First-principles data

amorphous Ta48Ti12N40, melt-quenched by PBEsol (remark: one sample is partly crystalline; a learned potential made the glass) -> closest Ti···Ti contact 2.59 Å, shortest d(Ti–N) 1.89 Å, shortest d(Ti–Ta) 2.47 Å, closest N···N contact 2.49 Å, shortest d(N–Ta) 1.97 Å, closest Ta···Ta contact 2.65 Å